DFT results

crystal & symmetry & system & method & volume [Å³ per atom] \\
\hline
HfNb4N5 & I4/mmm & +0.75% uniaxial strain along [001] & MACE-MPA-0 (machine-learned potential) & 11.2 \\